Calculated properties

We ran r²SCAN+U+rVV10 on NaTl3Mn2Br9 [#164] and found that its field gradient Vzz (Na) is -0.13 ×10²¹ V/m², its field gradient's asymmetry (Na) is 0.00, its quadrupole coupling size (Na) is 0.318 MHz, its highest NQR line (Na) is 0.159 MHz, its field gradient Vzz (Mn) is 0.34 ×10²¹ V/m² and its field gradient's asymmetry (Mn) is 0.00.